{"compound": "AgCd2AlTe4", "space_group": "I-42m", "system": "+1.5% biaxial strain in the (001) plane", "method": "HSE06", "strain along the (001) plane normal [%]": -1.978}
{"compound": "GeS2", "space_group": "I-42d", "system": "-1.5% biaxial strain in the (001) plane", "method": "HSE06", "strain along the (001) plane normal [%]": 1.565}